DFT results

crystal & system & functional & remark & potential energy relative to the slab at rest and the projectile at infinity [eV] \\
\hline
clean W(110) surface & one impact of a neutral 15 eV Ar atom, incident along the normal, on a line that passes 0.87 Å from W at the top and 0.84 Å from W 2.1 Å below the top, slab at 0 K, at the moment of the greatest force on the projectile & r2SCAN meta-GGA & not checked against measurements; one trajectory, not a mean & 10.88 \\
dimerized Si(100) (2×1) with a single Cl chemisorbed on every dimer atom & one impact of a neutral 25 eV Ar atom, incident along the normal, on a line that passes 0.51 Å from Cl 1.9 Å above the top and 0.27 Å from Si at the top, slab at 0 K, at the moment of the greatest force on the projectile & r2SCAN meta-GGA & not checked against measurements; one trajectory, not a mean & 12.23 \\